First-principles data

| Formula | Symmetry | System | Theory | Remark | Result | observed |
|---|---|---|---|---|---|---|
| Si3GeC2 | Cc, monoclinic | (010) slab, t_film = 5.0 Å | GGA-PBEsol | - | avg. NN distance rNN 1.939 Å; separation of the film's two opposite outermost atomic planes 4.831 Å; shortest interatomic contact 1.809 Å | - |
| Ca2Ti2MnO8 | C2/m, monoclinic | (110) slab, t_film = 5.2 Å | r²SCAN | - | total magnetic moment per atom 0.23 μB per atom | - |
| NbSnSe3S | Pm, monoclinic | - | PBE+D3(BJ) | - | density 5.649 g/cm³; avg. NN distance rNN 2.569 Å; a-axis lattice constant 5.831 Å; unit-cell parameter b 3.609 Å; c-axis lattice parameter 6.714 Å; β (conventional cell) 90.81 ° | - |
| InTe | - | neutral In vacancy in a sheet, 36-atom cell | GGA-PBEsol | doubtful | cell spin magnetic moment 0.314 μ_B; largest local magnetic moment (spin contribution) 0.007 μ_B | - |
| vacancy-ordered double perovskite cesium tin(IV) iodide | - | (111) slab, t_film = 20.9 Å | revPBE+D3(BJ) | - | electron affinity (EA) 5.31 eV | - |
| Cd2HgS3 | P3m1, trigonal | neutral Hg on the Cd site (site 2 of 2), 24-atom supercell under -1% (0001) biaxial strain ({111} of the parent cubic lattice), pure-element chemical potentials | GGA-PBE | - | formation energy E_f 1.04 eV | - |
| In2Ga3P5 | Imm2, orthorhombic | - | PBE0@PBE | - | calculated E_gap 2.28 eV | Ga0.6In0.4P (alloy, F-43m): band gap = 1.85 eV (approximate; 30-35 nm film made by In ion implantation of GaP(111) and annealing) |
| NbRu3 | P4/mmm, tetragonal | Cu substituting for Ru (site 2 of 2), 8.33% Cu doping, -1.6% biaxial strain in the (001) plane | GGA-PBEsol | - | DOS near EF (about ±0.4 eV) 0.945 states/eV per atom | - |
| Sc5AlN6 | C2/m | Se substituting for N (next to 6 Sc), 1 in 12 | DFT-LDA | doubtful: it includes the strain energy of another functional's geometry | substitution energy 3.87 eV | - |
| GaAlNAs | R3m, rhombohedral | (11-20) slab, t_film = 3.6 Å | GGA-PBEsol | doubtful: it includes the strain energy of another functional's geometry | surface energy σ 0.35 J m-2 | - |
| AlGaB2P4 | P3m1, trigonal | - | HSE06@PBE | doubtful | calculated largest gap near EF 1.206 eV; calculated highest occupied to lowest unoccupied eigenvalue gap 1.206 eV | - |
| Pb4SnTe5 | R-3m, rhombohedral | (11-20) slab, t_film = 4.5 Å | r²SCAN | - | ionisation energy 4.84 eV | - |
| InGa2Al3N6 | P3m1, trigonal | neutral interstitial Al, 48 atoms per supercell | GGA-PBEsol | - | cell spin magnetic moment 1 μ_B; largest local magnetic moment (spin contribution) 0.058 μ_B | - |
| Al6Sb5As | P31m, trigonal | - | GGA-PBEsol | - | density 4.158 g/cm³; avg. NN distance rNN 2.584 Å; a-axis lattice constant 7.430 Å; c-axis lattice parameter 7.063 Å; average distance between Sb and its 4 nearest neighbours 2.666 Å; average distance between As and its 4 nearest neighbours 2.486 Å | - |
| NbWSn2S8 | Cm, monoclinic | nanosheet, 2-layer stack | optB86b-vdW | - | DOS near EF (about ±0.2 eV) 0.382 states/eV per atom | - |
| In3PAsSb | P3m1, trigonal | (11-20) slab, t_film = 8.9 Å | PBE+D3 | - | ionisation energy 4.74 eV | - |